First-principles data

an O vacancy near the interface between amorphous Al₂O₃ and bixbyite In₂O₃(001), Al₂O₃ on top (d = 0.1 Å from interface 1 into a-Al₂O₃, first shell 2 Al / 2 In) was studied in DFT (r2SCAN) (remark: one site in one model; shallow levels aren't counted; a nearby site is lower; a lower state of another sort isn't counted; a lower structure may be missing), where its stable charge across the gap of bixbyite In2O3 equals 2 e.